{"formula": "Sr2P2TeO9", "sg": "P-1, #2", "xc": "DFT (r2SCAN)", "C45 [GPa]": -4.7, "C46 [GPa]": 8.9, "C56 [GPa]": -1.6}
{"formula": "V3BO6", "sg": "Pnma, #62", "xc": "r²SCAN+U", "C44 [GPa]": 127, "C55 [GPa]": 107, "C66 [GPa]": 97.6}
{"formula": "InTiZr3", "sg": "Cmcm, #63", "xc": "DFT (r2SCAN)", "C11 [GPa]": 132, "C12 [GPa]": 70.3, "C13 [GPa]": 100, "C22 [GPa]": 150, "C23 [GPa]": 66.5, "C33 [GPa]": 138}
{"formula": "GaFe6Y12", "sg": "Im-3, #204", "xc": "DFT (r2SCAN)", "C11 [GPa]": 85.1, "C12 [GPa]": 38.5, "C44 [GPa]": 30.0}
{"formula": "OsO2F3", "sg": "Pc, #7", "xc": "r²SCAN+rVV10", "C44 [GPa]": 18.8, "C55 [GPa]": 19.1, "C66 [GPa]": 16.5, "C15 [GPa]": 4.6, "C25 [GPa]": 2.1, "C35 [GPa]": 2.5}
{"formula": "lithium cadmium borate (LiCdBO3)", "sg": "P-1, #2", "xc": "DFT (r2SCAN)", "C45 [GPa]": -6.0, "C46 [GPa]": 9.2, "C56 [GPa]": -3.2}
{"formula": "C4H12CaO10", "sg": "P-1, #2", "xc": "r²SCAN+rVV10", "C44 [GPa]": 12.2, "C55 [GPa]": 20.6, "C66 [GPa]": 6.5, "C14 [GPa]": -0.5, "C15 [GPa]": 13.6, "C16 [GPa]": -2.1}
{"formula": "SrBi6O20P4", "sg": "P-1, #2", "xc": "DFT (r2SCAN)", "C11 [GPa]": 153, "C12 [GPa]": 24.0, "C13 [GPa]": 49.0, "C22 [GPa]": 126, "C23 [GPa]": 44.2, "C33 [GPa]": 103}